Task: estimate the DFT (PBEsol) result for MoGeSi in I4mm, tetragonal.
Answer: unit-cell parameter a 3.246 Å, unit-cell edge length c 8.013 Å, density 7.737 g/cm3, average nearest-neighbor distance 2.619 Å, min. Si–1NN distance 2.617 Å and longest Si bond length in the first coordination shell 2.737 Å

Task: estimate the PBE+D3(BJ) result for Al4Se3S in P3m1, trigonal (+0.5% uniaxial strain along [11-20]).
Answer: unit-cell parameter a 3.685 Å, unit-cell edge length c 16.15 Å, density 3.285 g/cm3, average nearest-neighbor distance 2.417 Å, min. Se–1NN distance 2.439 Å and longest Se bond length in the first coordination shell 2.443 Å

Task: estimate the DFT (PBEsol) result for BaPbZr2O6 in Pmm2, orthorhombic.
Answer: unit-cell parameter a 4.155 Å, length of lattice vector b 5.887 Å, unit-cell edge length c 5.937 Å, density 7.123 g/cm3 and average nearest-neighbor distance 2.167 Å

Q: What does DFT (PBE) give for InAl2P3 in Cmc21, orthorhombic?
A: The unit-cell parameter a is 11.95 Å, the length of lattice vector b is 6.903 Å, the unit-cell edge length c is 6.542 Å, the density is 3.220 g/cm3, the average nearest-neighbor distance is 2.411 Å and the min. Al–1NN distance is 2.377 Å.

Task: estimate the DFT (r2SCAN) result for InGa3As4 in Amm2.
Answer: unit-cell parameter a 4.087 Å, length of lattice vector b 8.177 Å, unit-cell edge length c 11.57 Å, density 5.357 g/cm3, average nearest-neighbor distance 2.476 Å and min. As–1NN distance 2.437 Å

Q: What does DFT (PBE) give for Co5Ge2Si3 in P4/mmm, tetragonal (-0.5% biaxial strain in the (001) plane)?
A: The unit-cell parameter a is 2.777 Å, the unit-cell edge length c is 14.87 Å, the density is 7.593 g/cm3, the average nearest-neighbor distance is 2.422 Å, the min. Ge–1NN distance is 2.526 Å and the longest Ge bond length in the first coordination shell is 3.180 Å.

Task: estimate the DFT (r2SCAN) result for KLaHfTiO6 in F-43m, cubic.
Answer: unit-cell parameter a 7.997 Å, density 6.498 g/cm3, average nearest-neighbor distance 2.136 Å, min. K–1NN distance 2.828 Å and longest K bond length in the first coordination shell 2.828 Å

Measurements on unstrained Ta2O5 (rhombic) find a density of 8.2 g/cm³.
Q: What does DFT (PBE) give for Ta2O5 in Pmmn, orthorhombic (-2.25% uniaxial strain along [010])?
A: The unit-cell parameter a is 3.905 Å, the length of lattice vector b is 12.81 Å, the unit-cell edge length c is 3.929 Å, the density is 7.467 g/cm3, the average nearest-neighbor distance is 1.900 Å and the min. O–1NN distance is 1.845 Å.